DFT results

Ti<sub>2</sub>Si<sub>2</sub>N<sub>4</sub>SO (space group #8) / SevenNet-0+D3(BJ) (machine-learned potential) / ΔH<sub>f</sub> -1.50 eV per atom
LaSbTe (space group #129), (101) slab, 7.9 Å thick layer / PBEsol / avg. NN distance r<sub>NN</sub> 3.059 Å / film thickness t from the outermost nuclear positions 7.140 Å / minimum interatomic distance 2.901 Å
ordered In<sub>0.75</sub>Ga<sub>0.25</sub>Se<sub>0.75</sub>S<sub>0.25</sub>, two-dimensional (2D) nanosheet / r2SCAN (remark: doubtful) / electron affinity 4.37 eV
cubic CaF<sub>2</sub>, (111) slab, 6.3 Å thick layer / PBE / surface energy γ 0.37 J/m2 [observed: surface energy = 0.45 J/m² (single crystal, (111) face, low temperature, cleavage)]